With r²SCAN, we obtain for LaSbO4 (space group I41/a) (remark: doubtful) a hole eff. mass (directional harmonic avg.) of 4.014 mₑ.

With MACE-MPA-0 (machine-learned potential), we obtain for a P(Se) center (4-fold site) in Chevrel-phase LaMo6Se8 (1 in 16) an energy of substitution of 0.77 eV.